DFT results

With r2SCAN+D3(BJ), we obtain for magnesium silicon nitride (MgSiN2) in P-6m2, hexagonal (at the lattice parameters of MgGeN2) (remark: doubtful) a DOS near EF (about ±0.2 eV) of 0.011 states/eV per atom. Calculations on KSrI3 in Pm-3m, cubic (pressure: 1.5 GPa) with GW (G0W0 from PBE) yield a computed minimum direct band gap of 5.162 eV. With PW91, we obtain for molybdenum (Mo) in Im-3m, cubic ((001) plane strained biaxially by +1.5%) a DOS near EF (about ±0.2 eV) of 0.644 states/eV per atom and an average Fermi velocity of 7.664 10⁵ m/s. With SevenNet-l3i5 (machine-learned potential), we obtain for Ru5Co3Al8 in Pmmm, orthorhombic a cell volume per atom of 13 Å^3/atom. With DFT (PBEsol), we obtain for Ag3CdNiSe4 in P-43m a total magnetic moment per atom of 0.1 μ_B/atom. Calculations on Li4Mg in C2/m, monoclinic ((001) plane strained biaxially by +1.5%) with MACE-MPA-0 (machine-learned potential) yield a strain energy of 1.319 meV/atom and an average in-plane stress (tensile positive) of 0.679 GPa. With optB88-vdW, we obtain for Te3MoO12 in R-3, rhombohedral ((0001) plane strained biaxially by -0.5%) an electron band mass of 0.57 mₑ. Calculations on La4Y2O9 in C2/m, monoclinic ((100) plane strained biaxially by -2.25%) with RPBE yield a computed minimum direct band gap of 3.988 eV. Calculations on a sheet of MoSeTe (+2% biaxial strain in its plane) with DFT (PBE) (remark: without LO-TO splitting) yield an ω_max(Γ) of 307 1/cm. Calculations on ordered Si0.5Ge0.25Sn0.25 in P3m1, trigonal ((0001) plane strained biaxially by -1%) with SevenNet-0 (machine-learned potential) yield a strain energy of 1.697 meV/atom and an average in-plane stress (tensile positive) of -1.125 GPa. With DFT (PBEsol), we obtain for B20 manganese silicide an enthalpy of formation of -0.6 eV/atom. Experiment gives it a formation enthalpy of -60 kJ/mol. Calculations on WMo in Cmmm with PBE+rVV10L (remark: doubtful: it includes the strain energy of another functional's geometry) yield an E − E(P21/m) of -1.00 meV/atom. With vdW-DF2, we obtain for GePS3 in Pc a computed energy gap of 2.2 eV. Calculations on ordered In0.75Ga0.25P in Cm, monoclinic (+1.5% biaxial (001) strain at constant perpendicular cell length) with DFT (PBE) yield a harmonic average of the effective mass of holes over crystal directions of 0.108 mₑ, a strain energy of 4.806 meV/atom and an average in-plane stress (tensile positive) of 2.041 GPa. With PET-OMAD-S+D3(BJ) (machine-learned potential), we obtain for Rb2SnGeI6 in P4/mmm, tetragonal a min. optical phonon freq. at Γ (imag. as negative) of -56.12 1/cm. Calculations on K4HF3 in P4/mmm with PBE+D3(BJ) yield an electron band mass of 0.65 mₑ.